First-principles data

Task: estimate the SevenNet-l3i5 (machine-learned potential) result for the neutral Sc self-interstitial in UScCsSe5 in Cmcm (32-atom simulation cell, with respect to the elemental phases).
Answer: formation energy -1.68 eV

Task: estimate the r2SCAN+SOC result for a neutral Zn vacancy defect (site 1 of 3) in Zn4La in Cmcm (supercell of 30 atoms, under zinc-rich conditions) (remark: doubtful: it includes the strain energy of another functional's geometry).
Answer: formation energy 1.39 eV